DFT results

At the r2SCAN level, the (100) surface of barium fluoride BaF<sub>2</sub> (space group Fm-3m) (fluorite-type structure, 15.5 Å slab, with a stepped cut in a cell of 4.38 × 8.76 Å) (remark: may be a surface state) shows an energy to raise an electron from the highest filled state to the vacuum level of 7.75 eV. According to r2SCAN, the (100) surface of hafnium oxide HfO<sub>2</sub> (space group Pca2<sub>1</sub>) (polar orthorhombic structure, axes b < c < a, 15.7 Å slab, cut between atomic planes 0.17 Å apart, with O outermost on both sides, reconstructed in a cell of 7.13 × 7.13 Å) (remark: may depend on the slab's thickness; not fully relaxed; may be a surface state) has an IP (minimum of 2 distinct values) of 7.60 eV and an ionization potential, higher of its 2 distinct values of 7.68 eV.